Computed values

[DD-r2SCAN] alpha-alumina, Tc_Al center, net spin 3 μB at charge +1 and 2 μB at charge 0: (+/0) defect level above the top of the valence band = 4.99 eV, (+/0) defect level below the bottom of the conduction band = 5.15 eV
[DD-RSH-CAM] Al4Sb3As (P-43m), Mn on Al's site, an ordered alloy (remark: not converged with the cell's size; spin-orbit coupling matters here, and is left out; less sure for a partly filled d or f shell; this method missed its lab check): (0/−) defect level above the top of the valence band = 0.16 eV, (0/−) defect level below the bottom of the conduction band = 1.32 eV
[DFT-r2SCAN] h-BN (P63/mmc), Be on B's site next to C on B's site, at the measured lattice, charge 0 (remark: such values missed their lab check, which had only other elements): initial-state ΔE_B(B 1s), defective minus perfect crystal, for a single atom 2.2 Å from the defect centre (lower signed value of 2 site types there) = -0.07 eV, initial-state chemical shift of the boron 1s binding energy, referenced to the perfect lattice, for the atom with the higher value of 2 distinct kinds lying 2.2 Å from the centre of the defect = 0.29 eV, initial-state ΔE_B(B 1s), defective minus perfect crystal, for a single atom 3.3 Å from the defect centre (lower signed value of 2 site types there) = -0.59 eV, mean B 1s BE shift vs. defect-free bulk in the initial-state approximation (2 atoms 3.3 Å from the defect centre, higher-valued of 2 groups at this distance) = 0.57 eV, initial-state B 1s core-level binding energy shift relative to the pristine crystal for an atom 3.4 Å from the defect center = -0.59 eV, initial-state ΔE_B(B 1s), defective minus perfect crystal, for a single atom 3.8 Å from the defect centre (lower signed value of 2 site types there) = -0.68 eV
[DFT-r2SCAN] interstitial O in the near-interface region of the Al2O3/GaN(0001) system, 3.2 Å into the GaN from interface 1, the Ga face, (0001), of GaN against Al2O3, bonded to 4 Ga at charge +2, bonded to 2 Ga + 1 N at charge 0, Fermi level at the VBM of GaN, against O2 molecules (remark: one site in one model; not checked against measurements): formation energy, charge state 0 = 1.37 eV
[rev-vdW-DF2//r2SCAN+rVV10] Ge(111), with one H on each top Ge atom, etch step (*Ge)GeCl3 + Cl(g) → *Ge• + GeCl4(g) (Cl• breaking the last Ge-Ge back bond), 1.25 nm² cell (remark: not checked against measurements; without the halogen atom's spin-orbit coupling): overall reaction energy at the most favorable site found, separated reactants to separated products = -1.04 eV
[r2SCAN ΔSCF] β-Ga2O3 (C2/m), Al on Ga's site next to Ca on Ga's site, charge -1, on the Ga site with 6 O at 1.94 to 2.07 Å, atom: Al with 6 O at 1.82 to 2.00 Å, part of the defect (remark: such values missed their lab check, which had only other elements): Al 2p core-level shift with respect to Al_Ga in the 0 charge state = -0.56 eV, initial-state Al 2p binding-energy shift with respect to the Al_Ga defect with charge 0 = -0.56 eV, final-state relaxation contribution to the Al 2p BE shift (reference: Al on the Ga sublattice at charge 0) = 0.00 eV
[RPBE] GaAs (gallium arsenide) (F-43m), ordered alloy formed by replacing 1 out of every 8 Ga atoms with Cd, neutral Ga7CdAs8 cell of symmetry F-43m, in shear on (111) along [11-2], other stresses relaxed: shear stress (true) at 21% applied shear strain = 3.73 GPa, shear stress (true) at 24.5% applied shear strain = 4.08 GPa, shear stress (true) at 28% applied shear strain = 4.35 GPa, shear stress (true) at 31.5% applied shear strain = 4.53 GPa, shear stress (true) at 35% applied shear strain = 4.61 GPa, shear stress (true) at 38.5% applied shear strain = 4.59 GPa
[RPBE on r2SCAN+rVV10 geometries] single Nb atom on freestanding h-BN monolayer with a 21.8° tilt grain boundary of pentagon-heptagon (5-7) pairs containing N-N bonds (remark: not checked against measurements; a trap on the path costs more to leave; from below, a trap on the path costs more to leave; the highest hop lies on one face, not in the crossing): top-to-bottom penetration barrier (E_b) from the as-landed adsorbed state = 0.99 eV, ΔE‡ for upward passage through the sheet, relative to the landing site on the lower face = 1.06 eV
[rev-vdW-DF2] elementary step acac* + HCOOH* -> Hacac* + HCOO* on the Rh(100) surface, Hacac: acetylacetone (enol), acac: acetylacetonate (remark: not checked against measurements): ΔE_rxn (species adsorbed separately) = -0.71 eV
[DFT-r2SCAN] amorphous oxide of Ga and Zn in the atomic ratio 1:1, O atom (bonded to 2 Ga and 1 Zn; 3.85 Å from the defect) at interstitial H (charge +1; as a hydroxyl; nearest metals Ga at 2.4 Å, Ga at 2.5 Å, Ga at 2.6 Å, Zn at 2.9 Å and Zn at 3.1 Å) (remark: not checked against measurements; a learned potential made the glass; includes a lasting rearrangement of the glass; without the cell's charged background, about 0.2 eV higher per unit of positive charge; with the core hole its sign may differ): initial-state contribution to the O 1s binding energy shift from the average over O atoms in the defect-free film = 0.04 eV, initial-state oxygen 1s core-electron binding energy minus that of the same atom without the defect = -0.07 eV
[DFT-r2SCAN] zinc-blende indium phosphide (F-43m), P_In–P_In center, charge -2, C1 symmetry, local vibrational mode: the 8th highest of 10 found about its light atoms, mostly of atoms other than the defect's P and P, in a phonon gap (remark: further local modes may be missing): modal kinetic energy fraction (one P at 2.17 Å from the defect P) = 0.35, fraction of the mode's kinetic energy on a nearby P atom = 0.11, modal kinetic energy fraction (one P at 2.25 Å from the defect P) = 0.10, modal kinetic energy fraction (one P at 2.22 Å from the defect P) = 0.07, fractional contribution to the mode's kinetic energy from the defect's other phosphorus atom = 0.06, mode kinetic energy fraction on one of the two defect P atoms = 0.04
[DFT-r2SCAN] amorphous In-Ga-Zn oxide (In:Ga:Zn = 1:2:1), In atom (bonded to 5 O; 2.00 Å from the defect) at an O vacancy (charge +2; the missing O was bonded to 1 In and 3 Ga; nearest metals In at 2.0 Å, Ga at 2.3 Å, Ga at 2.3 Å, Ga at 2.6 Å and Ga at 3.4 Å) (remark: such values missed their lab check, which had only other elements; a learned potential made the glass; includes a lasting rearrangement of the glass): ¹¹⁵In quadrupolar coupling constant C_Q = 188 MHz, asymmetry η_Q of the quadrupole coupling tensor = 0.73
[TASK] vacant O site near the interface of orthorhombic-phase HfO2(100) on amorphous SiO2, 5.7 Å into the amorphous SiO2 from interface 1, at a site bonded to 2 Si (remark: one site in one model; includes a wider rearrangement of the stack; not converged with the cell's size; the same calculation in HSE06 missed its lab check): position of the 0/-2 level above the valence-band top of orthorhombic HfO2 = 4.64 eV
[DFT-PBEsol] clean Ru(0001), band of the symmetric C-H stretch of CH3 bonded to O (one mode per cell) at the reacting site before the step OMe* → O* + CH3* (earlier: OMe is adsorbed alone), 1.0 nm² cell (remark: not checked against measurements): infrared band strength per cell for out-of-plane polarisation = 18 km/mol
[CCSD(T)//ωB97X-D3(BJ)] gas-phase dissociation SbH2(NEt2) → SbH2 + NEt2 (remark: not checked against measurements): dissociation energy at 0 K = 2.03 eV
[DFT-PBEsol] Ca and Zr co-doped wurtzite AlN (16.7% and 16.7% of cation sites, respectively), (0001) film at +3% biaxial strain, one quasi-random Al32Ca8Zr8N48 cell, uniform polarization reversal through the layered hexagonal structure (remark: the same calculation in r2SCAN+rVV10 missed its lab check; real films switch at far lower fields): intrinsic coercive field from the maximum slope of the switching path, forward = 13.7 MV/cm, E_c (intrinsic, max. path slope, backward) = 13.6 MV/cm
[DFT-HSE06] monoclinic zirconia (P21/c), C_O–Sr_Zr center, charge +1, spin 1/2, on the O site with 3 Zr at a mean 2.09 Å, about C1 symmetry, nucleus: O with 4 Zr at 2.13 to 2.28 Å, 3.09 Å from the atom with the most spin (remark: this charge is never the stable one): atomic p spin population ρ_p (PAW sphere) = 0.019 electrons
[RPBE//rev-vdW-DF2] H loss from adsorbed AlH(CH3)2 to give Al(CH3)2* and H* on the Al/Ir termination of IrAl(110) after preadsorption of 7.8 CH3/nm², 1.02 nm² cell (remark: an adsorbed state may be short-lived; the surface itself rearranges; the layer rearranges into a higher form than its reference, and a lower one may exist; the reactant is unbound in this method, so this means little): activation energy from the adsorbed reactant = 1.77 eV
[TASK] nitrogen vacancy (V_N) in the vicinity of the Al2O3/Al0.25Ga0.75N(0001) interface, 0.9 Å into the Al0.25Ga0.75N from interface 2, the N face, (000-1), of Al0.25Ga0.75N against Al2O3, at a site bonded to 1 Al + 3 Ga (remark: one site in one model; the defect moves or rebonds away from this site; includes a wider rearrangement of the stack; not converged with the cell's size; the same calculation in HSE06 missed its lab check): ε(+3/+1) − E_VBM, Al0.25Ga0.75N = 0.47 eV
[DFT-r2SCAN] rhombohedral lanthanum aluminate (R-3c), F_i center, in the lowest form on its migration path (remark: rough, as the host's stress is far from linear; depends on the cell's size; a rival form or path lies close; not checked against measurements): lowest principal value of the elastic dipole tensor for q = +1, E_F = E_VBM (positive = expansive) = 9.7 eV, P_2 (principal elastic dipole components ordered P_1 ≤ P_2 ≤ P_3, positive = expansive), q = +1, E_F = E_VBM = 15.5 eV, elastic dipole tensor, max. principal value (q = +1, E_F at VBM, > 0 for expansion) = 26.4 eV
[DFT-r2SCAN] amorphous multicomponent oxide with In, Ga and Zn cations in a mole ratio of 10:1:1, O atom (bonded to 3 In and 1 Zn at 1.99 to 2.29 Å), defect-free, quenched sample 6 (remark: such values missed their lab check; a learned potential made the glass): C_Q (e²qQ/h) of ¹⁷O = 2.06 MHz, asymmetry η_Q of the quadrupole coupling tensor = 0.79
[HSE06 on r2SCAN geometries] amorphous oxide of In and Zn in the atomic ratio 1:2, In atom (bonded to 5 O; to 6 O without the defect; 2.65 Å from the defect) at an O vacancy holding one H (charge +1; as H on metal; the missing O was bonded to 3 In and 2 Zn; nearest metals Zn at 1.9 Å, In at 2.1 Å, In at 2.5 Å, In at 2.7 Å and Zn at 2.7 Å) (remark: such values missed their lab check, which had only other elements; a learned potential made the glass): ¹¹⁵In quadrupolar coupling constant C_Q = 307 MHz
[DFT-r2SCAN] amorphous In-Ga-Zn oxide (In:Ga:Zn = 3:1:1), In atom (bonded to 4 O; to 5 O without the defect; 2.43 Å from the defect) at an O vacancy (charge 0; the missing O was bonded to 4 In; nearest metals In at 1.8 Å, In at 2.1 Å, In at 2.4 Å, In at 2.6 Å and In at 3.8 Å) (remark: such values missed their lab check, which had only other elements; a learned potential made the glass): ¹¹⁵In quadrupolar coupling constant C_Q = -320 MHz, asymmetry η_Q of the quadrupole coupling tensor = 0.73
[r2SCAN on HSE06 geometries] monoclinic hafnium oxide, Sc_Hf–W_Hf center, charge -1, spin 1, about C1 symmetry, nucleus: O with 3 Hf at 2.13 to 2.26 Å and 1 W at 2.16 Å, 2.16 Å from the atom with the most spin (remark: in a test radical the isotropic part was over 25% off the all-electron value): ¹⁷O A_iso = -3.19 MHz, anisotropic part b of the ¹⁷O hyperfine interaction (A∥ = a_iso + 2b) = -2.41 MHz
[harmonic transition-state theory on RPBE//rev-vdW-DF2] reaction Ni(acac)2* → Ni(CH3C(O)CHC(CH2)O)(acac)* + H* on Ni/Si-terminated NiSi(111) precovered with 3.9 CH3 per nm², 1.54 nm² cell, acac: acetylacetonate (remark: any barrier to entering the layer is left out; may be too fast, as any rise to the separated fragments isn't counted): log10 of the reactive sticking coefficient at 300 °C, neglecting site blocking by the layer = -30.4
[r2SCAN+rVV10] P42/nmc tetragonal HfO2, Y on 6.25% of cation sites, compensating O vacancies on 1.56% of O sites, clamped to the polar phase's (001) plane at 0% biaxial strain, in its own lowest orientation, one quasi-random Hf30Y2O63 cell (remark: the tetragonal cell is distorted, and is tetragonal only on average): effective coordination number (ECN) of Y = 7.1, average bond distance of Y to its bonded neighbors = 2.304 Å, average bond distance of Hf to its bonded neighbors = 2.128 Å, average bond distance of O to its bonded neighbors = 2.137 Å
[HSE06//r2SCAN+rVV10] originally unterminated anatase TiO2(001) in which 5.5 oxygen atoms per nm² have each been exchanged for 2 fluorine, reaction O(surface) + F2(g) → 2 F(surface) + 1/2 O2(g), 1.28 nm² cell (remark: not checked against measurements; the starting surface has a lower form): average reaction energy from zero to this coverage = -5.05 eV
[DFT-r2SCAN] 4H-SiC (P63mc), C on Si's site next to vanadium (V, which isn't a vacancy) on Si's site, 4H polytype, charge +1, Cs symmetry, local vibrational mode: the highest of 6 found about its light atoms, mostly of atoms other than the defect's C, in a phonon gap (remark: its lab check passed, but had no case like this; the defect has a further local mode, which wasn't calculated): harmonic vibrational frequency = 711 cm-1
[r2SCAN on HSE06 geometries] w-aluminum nitride, Hf_Al–Hf_Al center, charge +1, spin 1/2, about Cs symmetry, nucleus: Al with 4 N at 1.86 to 1.90 Å, 3.15 Å from the atom with the most spin, mean of 2 alike: ²⁷Al quadrupolar coupling constant = -3.56 MHz, integrated spin magnetization in the atom's Voronoi volume = 0.005 electrons
[r2SCAN-D4/SMD//B3LYP-D4 with 12 explicit outer waters] [Cu(C2H4NO2)2(H2O)2]/[Cu(C2H4NO2)2]⁻ + 2 H2O couple in water, ligand, in any protonation state: glycinate (remark: the method's mean absolute error on like measurements is 0.30 V): standard electrode potential relative to the standard hydrogen electrode (SHE) = -0.45 V
[PW6B95-D3(BJ)//ωB97X-D3(BJ)] the gas-phase protolysis RhF6 + HCOOH → Rh(HCOO)F5 + HF (remark: the same calculation in ωB97M-V missed its lab check on transition metals' reaction enthalpies; a species has a lower, rearranged form): reaction enthalpy ΔH_r (298 K) = -73.9 kJ mol⁻¹
[transition-state theory with Eckart tunneling on PBE0-D3(BJ)//ωB97X-D3(BJ)] protolytic elimination of HCl from GeCl3F + HF to form GeCl2F2 in the gas phase (remark: the same calculation in ωB97M-V missed its lab check on rates): log₁₀ of the rate coefficient in cm³ molecule⁻¹ s⁻¹ at 100 °C in the high-pressure limit = -26.7, log₁₀ of the rate coefficient in cm³ molecule⁻¹ s⁻¹ at 200 °C in the high-pressure limit = -23.8, log₁₀ of the rate coefficient in cm³ molecule⁻¹ s⁻¹ at 300 °C in the high-pressure limit = -22.0, log₁₀ of the rate coefficient in cm³ molecule⁻¹ s⁻¹ at 400 °C in the high-pressure limit = -20.7